{"compound": "TiRh2Sn2", "space_group": "#59", "method": "DFT (r2SCAN)", "local magnetic moment on Ti [Bohr magnetons]": 0.05}